1. bare AlN(10-10), ordered monolayer of the carboxylic acid C13H10O2 (R-COOH → RCOO* + H*, R = biphenyl-4-yl, H* on a surface anion): r²SCAN+rVV10 on rev-vdW-DF2 geometries (remark: not checked against measurements; a small difference, which magnifies errors) ΔE per added molecule (2.59 → 3.24 molecules/nm², ΔE < 0 favorable) -6.1 eV, ΔE per added molecule (3.24 → 4.32 molecules/nm², ΔE < 0 favorable) -3.2 eV
2. pristine TiN(100), ordered monolayer of the alcohol C4H10O (R-OH → RO* + ½ H2, R = butyl): rev-vdW-DF2 (remark: not checked against measurements; a small difference, which magnifies errors) ΔE per added molecule (3.20 → 3.74 molecules/nm², ΔE < 0 favorable) -1.3 eV, ΔE per added molecule (3.74 → 4.48 molecules/nm², ΔE < 0 favorable) -1.4 eV
3. bare Ta(110), ordered monolayer of the alcohol C12H26O (R-OH → RO* + ½ H2, R = dodecyl): BEEF-vdW on rev-vdW-DF2 geometries (remark: not checked against measurements; a small difference, which magnifies errors) ΔE per added molecule (3.72 → 4.35 molecules/nm², ΔE < 0 favorable) -3.4 eV, ΔE per added molecule (4.35 → 5.21 molecules/nm², ΔE < 0 favorable) -1.6 eV
4. clean Ag(111), ordered monolayer of the carboxylic acid C12H22O2 (R-COOH → RCOO* + ½ H2, R = undec-10-enyl): rev-vdW-DF2 (remark: not checked against measurements; a small difference, which magnifies errors) ΔE per added molecule (3.97 → 4.63 molecules/nm², ΔE < 0 favorable) -0.8 eV, ΔE per added molecule (4.63 → 5.56 molecules/nm², ΔE < 0 favorable) -1.5 eV